First-principles data

Compound; Space group; System; observed; Method; Remark; Result
ZnLa2BaO5; #140; -; -; DFT (r2SCAN); without LO-TO splitting; top optical phonon 622 cm⁻¹
chalcopyrite AIS; -; -; refractive index = 2.5 (chalcopyrite); HSEsol, of the electrons alone, at long wavelengths; -; "birefringence 0.010; refractive index 2.460"
BaSe2S; P21; temperature: 300; -; r²SCAN+rVV10; -; "lattice thermal conductivity in its best direction at 300 K by the Boltzmann equation in r2SCAN 1.66 W/(m K); mean lattice thermal conductivity with one isotope of each element at 300 K by the Boltzmann equation in r2SCAN 1.65 W/(m K); share of the heat-carrying phonons' scattering that is by four-phonon collisions at 300 K by the Boltzmann equation in r2SCAN 6.3 %; free path beyond which half of the heat is carried at 300 K by the Boltzmann equation in r2SCAN 23.6 nm; lattice thermal conductivity along a at 300 K by the Boltzmann equation in r2SCAN 1.66 W/(m K); lattice thermal conductivity along b at 300 K by the Boltzmann equation in r2SCAN 1.62 W/(m K)"
zinc aluminate spinel; #227; -; -; DFT (r2SCAN); -; "Debye mean of the sound speeds 5.38 km/s; highest sound speed in any direction 9.44 km/s; lowest sound speed in any direction 3.89 km/s; acoustic impedance of a polycrystal 40.8 MRayl; least lattice thermal conductivity at 300 K by Cahill's model 1.60 W/(m K)"
tin(IV) selenate; #15; -; -; a fit to the RPA's screening (on r²SCAN's bands); -; inverse range of the screening 1.36 Å⁻¹
ScTe5; Cmcm; -; -; r²SCAN+D4; -; calculated band gap 0.00 eV
BiZr2Sc; #82; -; -; DFT (r2SCAN); -; bulk modulus 82 GPa
ruthenium tetraphosphide; #14; temperature: 300, mass of: Ru, mass: 190.2; -; Boltzmann equation in r²SCAN, with Ru's mass set to 190.2; -; "share of the lattice thermal conductivity that is tunnelling between modes at 300 K by the Boltzmann equation in r2SCAN, with one element's mass changed 1.35 %; share of the heat-carrying phonons' scattering that is by four-phonon collisions at 300 K by the Boltzmann equation in r2SCAN, with one element's mass changed 1.4 %; free path beyond which half of the heat is carried at 300 K by the Boltzmann equation in r2SCAN, with one element's mass changed 194.6 nm; lattice thermal conductivity along a at 300 K by the Boltzmann equation in r2SCAN, with one element's mass changed 21.79 W/(m K); lattice thermal conductivity along b at 300 K by the Boltzmann equation in r2SCAN, with one element's mass changed 16.90 W/(m K); lattice thermal conductivity along c at 300 K by the Boltzmann equation in r2SCAN, with one element's mass changed 21.62 W/(m K)"